the gas-phase dissociative ionization e⁻ + Mn(EtCp) → Mn⁺ + EtCp + 2 e⁻ by CCSD(T)//ωB97X-D3(BJ) (remark: not checked against measurements) -> minimum energy thermochemically required for the reaction at 0 K 9.90 eV
gas-phase dissociative ionization e⁻ + GeF4(py) → GeF4⁺ + pyridine + 2 e⁻, py: pyridine by r²SCAN-D4//ωB97X-D3(BJ) (remark: not checked against measurements) -> minimum energy thermochemically required for the reaction at 0 K 15.18 eV
gas-phase dissociative ionization e⁻ + RuMe3 → RuMe2 + CH3⁺ + 2 e⁻ by PBE0-D3(BJ)//ωB97X-D3(BJ) (remark: not checked against measurements) -> minimum energy thermochemically required for the reaction at 0 K 12.40 eV
dissociative electron capture by gaseous TiH2Cl to give TiHCl⁻ and atomic hydrogen by r²SCAN-D4//ωB97X-D3(BJ) (remark: not checked against measurements; a ground state's spin is unsure) -> minimum energy thermochemically required for the reaction at 0 K 1.46 eV
dissociative electron capture by gaseous CF3CH2OH to give CF2CH2OH⁻ and atomic fluorine, parent molecule: 2,2,2-trifluoroethanol by ωB97M-V//ωB97X-D3(BJ) (remark: not checked against measurements) -> minimum energy thermochemically required for the reaction at 0 K 4.22 eV
electron-impact ion-pair formation from gas-phase GeOI2 giving rearranged GeOI⁺ and I⁻ by CCSD(T)//ωB97X-D3(BJ) (remark: not checked against measurements) -> minimum energy thermochemically required for the reaction at 0 K 7.26 eV
the gas-phase dissociative electron attachment e⁻ + Hf(CH2Ph)Cl3 → Hf(CH2Ph)Cl2⁻ (rearranged) + Cl by B2GP-PLYP-D3(BJ)//ωB97X-D3(BJ) (remark: not checked against measurements) -> minimum energy thermochemically required for the reaction at 0 K 3.42 eV
gas-phase dissociative electron attachment e⁻ + BF3(SMe2) → BF3⁻ + Me2S by r²SCAN-D4//ωB97X-D3(BJ) (remark: not checked against measurements) -> minimum energy thermochemically required for the reaction at 0 K 0.89 eV